Simulation summary

Q: What does HSE06 on r2SCAN geometries give for the O atom (of those within 4 Å) whose 1s level changes most at an O vacancy holding one H (charge +1) in glassy InGaZnO4 (remark: such values missed their lab check; a learned potential made the glass; some sites aren't minima in HSE06; some sites include a lasting rearrangement of the glass)?
A: The size of the quadrupole coupling C_Q of ¹⁷O (mean over the 7 sites where it's bonded to 2 In, 1 Ga and 1 Zn) is 2.82 MHz, the 3-site mean of the magnitude of C_Q = eQV_zz/h for O-17 bound to 2 In and 2 Zn is 1.93 MHz, the 4-site mean of the magnitude of C_Q = eQV_zz/h for O-17 bound to 3 In and 1 Zn is 2.52 MHz, the 5-site mean of the magnitude of C_Q = eQV_zz/h for O-17 bound to 1 In and 2 Ga is 5.97 MHz, the size of the quadrupole coupling C_Q of ¹⁷O (mean over the 3 sites where it's bonded to 1 In, 2 Ga and 1 Zn) is 2.79 MHz and the size of the quadrupole coupling C_Q of ¹⁷O (mean over the 4 sites where it's bonded to 1 In, 1 Ga and 1 Zn) is 5.03 MHz.